DFT results

According to r2SCAN meta-GGA, Co₅Pd(110) surface (P4/mmm) (3.6 Å thick film) has a work function of 4.62 eV.